Computed values

amorphous InGaZnO4 of low density (5.24 g/cm³), O atom (bonded to 1 In, 1 Ga and 1 Zn; 3.90 Å from the defect) at interstitial H (charge +1; as a hydroxyl; nearest metals Ga at 2.4 Å, Zn at 2.5 Å, In at 2.9 Å, Zn at 2.9 Å and Zn at 3.0 Å)
functional: LAK on r2SCAN geometries
remark: such values missed their lab check; a learned potential made the glass; includes a lasting rearrangement of the glass
nuclear quadrupole coupling constant C_Q of ¹⁷O: 2.87 MHz